r2SCAN+rVV10 and r2SCAN gives ordered GaSb0.75As0.25 (space group P-43m, no. 215) (remark: signs depend on the cell's orientation) a piezoelectric polarisation per unit strain, e14 of 0.26 C/m².

r2SCAN meta-GGA predicts that the Al 2p XPS peak of Al4CaO7 (space group C2/c, no. 15) (reference: aluminium, in space group 225) has a BE relative to the VBM of 71.91 eV, a core-level ΔE_b of -0.79 eV, an initial-state core-level shift of -3.57 eV and a screening contribution to the core-level shift of 2.77 eV.

r2SCAN+U gives SmVO3 (space group Pnma) a lattice vibrational free energy at 50 K of 63 meV atom⁻¹, a lattice vibrational free energy at 100 K of 62 meV atom⁻¹, a lattice vibrational free energy at 200 K of 53 meV atom⁻¹, a lattice vibrational free energy at 298 K of 37 meV atom⁻¹, a lattice vibrational free energy at 600 K of -50 meV atom⁻¹ and a lattice vibrational free energy at 1000 K of -221 meV atom⁻¹.

r2SCAN+rVV10 and r2SCAN predicts that AlAgTeS (space group Cc, no. 9) (remark: signs depend on the cell's orientation) has a piezoelectric polarisation per unit strain, e31 of -0.03 C/m², a piezoelectric polarisation per unit strain, e32 of 0.07 C/m², a piezoelectric polarisation per unit strain, e33 of 0.03 C/m² and a piezoelectric polarisation per unit strain, e35 of 0.07 C/m².

r2SCAN+U and HSE06 predicts that MoPO4 (space group Cmcm, no. 63) has a strongest infrared line wavenumber of 878 cm^-1, an integrated molar absorption coefficient of the strongest IR band of 1519 km/mol, an infrared intensity sum of 5249 km/mol and an ω_LO,max of 1196 cm^-1.

r2SCAN+SOC gives electrons in Ba4ZrTi3O12 (space group R-3m) a Seebeck coefficient at 900 K and a carrier concentration of 1e+18 cm⁻³ of -656 μV K⁻¹, a Seebeck coefficient at 900 K and a carrier concentration of 1e+19 cm⁻³ of -459 μV K⁻¹, a Seebeck coefficient at 900 K and a carrier concentration of 1e+20 cm⁻³ of -271 μV K⁻¹ and a Seebeck coefficient at 900 K and a carrier concentration of 1e+21 cm⁻³ of -135 μV K⁻¹.

r2SCAN+SOC gives hole carriers in CdHg2MgTe4 (space group I-42m, no. 121) (remark: The undoped crystal's own electrons and holes change the coefficient by 10 μV/K or more up to 10¹⁸ per cm³ at 600 K and up to 10¹⁹ at 900 K, and the second set's often at heavier doping and lower temperature too. Those values, of which some even have their sign reversed, hang on the gap, and on giving electrons and holes the same relaxation time. r2SCAN usually makes a gap too narrow. HSE06 gives these bands a gap of 0.85 eV) a highest power factor normalised by the relaxation time at room temperature of 5.7 ×10¹⁰ W/(m K² s), a highest power factor normalised by the relaxation time at 600 K of 16 ×10¹⁰ W/(m K² s) and a highest power factor normalised by the relaxation time at 900 K of 31 ×10¹⁰ W/(m K² s).

r2SCAN+SOC predicts that Bi4Au3La3 (space group I-43d, no. 220) (remark: The undoped crystal's own electrons and holes change the coefficient by 10 μV/K or more up to 10¹⁸ per cm³ at 300 K, up to 10²⁰ at 600 K and up to 10²⁰ at 900 K, and the second set's often at heavier doping and lower temperature too. Those values, of which some even have their sign reversed, hang on the gap, and on giving electrons and holes the same relaxation time. r2SCAN usually makes a gap too narrow. HSE06 gives these bands a gap of 0.49 eV) has an undoped Seebeck coefficient at room temperature of -475 μV K⁻¹, an undoped Seebeck coefficient at 600 K of -269 μV K⁻¹ and an undoped Seebeck coefficient at 900 K of -186 μV K⁻¹.

r2SCAN meta-GGA gives AuRbO (space group I4/mmm, no. 139) (absolute temperature 300 K) a frequency at which the normalised accumulated lattice thermal conductivity for 100 nm crystallites reaches 50% of 32 cm^-1 and a frequency at which the normalised accumulated lattice thermal conductivity for 100 nm crystallites reaches 90% of 75 cm^-1.

r2SCAN meta-GGA predicts that MoSr2O5 (space group P1, no. 1) has a spontaneous electric polarisation (P_s) of 15.5 μC/cm², a ferroelectric switching barrier (upper bound) of 17.8 meV atom⁻¹, a potential-well depth of the polar phase (upper limit) of -0.4 meV atom⁻¹, an upper bound on the ideal switching field of 41.6 MV/cm and an excess energy of the non-polar reference phase over the polar crystal of -0.4 meV atom⁻¹.

r2SCAN+U gives V2FeAg2KO8 (space group P-3, no. 147) an average second-order on-site IFC of K atoms of 26 N/m, an average second-order on-site IFC of Ag atoms of 59 N/m, an average second-order on-site IFC of Fe atoms of 208 N/m, an average second-order on-site IFC of V atoms of 735 N/m and an average second-order on-site IFC of O atoms of 221 N/m.

HSE06+SOC gives free carriers (electrons) in GaSiTe3 (space group P-31m, no. 162) a Seebeck coefficient at 600 K and a carrier concentration of 1e+18 cm⁻³ of -303 μV K⁻¹, a Seebeck coefficient at 600 K and a carrier concentration of 1e+19 cm⁻³ of -364 μV K⁻¹, a Seebeck coefficient at 600 K and a carrier concentration of 1e+20 cm⁻³ of -185 μV K⁻¹ and a Seebeck coefficient at 600 K and a carrier concentration of 1e+21 cm⁻³ of -56 μV K⁻¹.